| crystal | space group | case | functional | result |
|---|---|---|---|---|
| Ba2 Ge1 Te4 | P2_1/m | gap: G0W0 | G0W0@r²SCAN | theoretical lowest direct QP bandgap (G0W0, before subtracting the exciton binding energy) 1.74 eV |
| Bi1 Sb3 Te6 | R3m | - | AMSET without the carriers' screening of phonons (r²SCAN's bands fitted to HSE06's, with spin-orbit coupling) | electron mobility at 300 K (AMSET) 277 cm² V⁻¹ s⁻¹; maximum n-type power factor at 300 K (AMSET) 8.0 μW/(cm K²); n-type Seebeck coefficient S (10¹⁹ cm⁻³, 300 K, AMSET) -142 μV/K; ZT at optimal n-type doping (T = 300 K, assumed κL) 0.19; AMSET electron mobility along the second-best axis at 300 K 390 cm² V⁻¹ s⁻¹; electron POP scattering rate at 300 K (undoped crystal) 24.6 per ps |
| In1 Tc1 | I4/mmm | - | isotropic Eliashberg theory in r²SCAN | isotropic Eliashberg Tc 0.0 K |
| NaCuGe | I4/mmm | - | r²SCAN | cell volume per atom 19 A^3/atom |
| Pb1 Tl3 | P6_3/mmc | - | r²SCAN | E_f 0.0 eV atom⁻¹ |
| lithium aluminum selenide (LiAlSe2) | Pna2_1 | - | r²SCAN's bands fitted to HSE06's (with spin-orbit coupling) | energy gap Eg of the band structure used, at the HSE06+SOC level 4.06 eV |
| In1 Mg2 O6 Sb1 | R3 | - | r²SCAN | E_f -2.3 eV atom⁻¹ |
| In1 S3 Sm1 | Pmc2_1 | - | derived from perturbation theory for the dielectric response (r²SCAN) | greatest of the three principal refractive indices 2.73; average Born effective charge of In 3.37 e |